θ-TaN(0001), with a full layer of NH in the places of the next N, surface Ta atom (bonded to 6 N; 4.1 Å below the surface's top heavy atom; one of 12 alike)
functional: RPBE ΔSCF on r²SCAN+rVV10 geometries
remark: its lab check passed, but had no case like this; an idealized termination; the slab is probably too thin, so it may be 0.4 eV off
Ta 4f7/2 CLS relative to the substrate component: -0.47 eV

silanol-terminated SiO$_2$ (α-cristobalite, (101) face) with 4.9 single ≡Si–OH sites per nm², Ta atom (in Cl3H3HfO4Ta; bonded to 4 O, and to O of the surface) of the adsorbed product of the step Ta-O-H* + HfCl4 → Ta-O-HfCl3* + HCl (earlier: TaCl5 binds at O-H and loses Cl as HCl, then H2O replaces the grafted group's Cl with OH, releasing HCl (four times)), adsorption density 0.61 nm⁻²
functional: PBEsol ΔSCF on r²SCAN+rVV10 geometries
remark: not checked against measurements; the product may have lower forms; less sure for a transition metal in a compound
Ta 4f7/2 XPS peak shift in binding energy, referenced to Ta with 5 bonded Cl neighbours in TaCl$_5$ vapour: -1.19 eV

pristine surface of amorphous InGaZnO$_4$, Ta atom (in C10H30N5Ta; bonded to 5 N, and to O of the surface) of reacted Ta(NMe2)5 (split into C8H24N4Ta (on Ga and O) and C2H6N (on Ga)), adsorption density 0.86 nm⁻²
functional: HSE06 ΔSCF on r²SCAN+rVV10 geometries
remark: not checked against measurements; one small patch, and a learned potential made the glass; other products may be lower; less sure for a transition metal in a compound
core-level Ta 4f7/2 binding-energy shift (relative to Ta bonded to 5 N in gaseous Ta(NMe2)5): 1.55 eV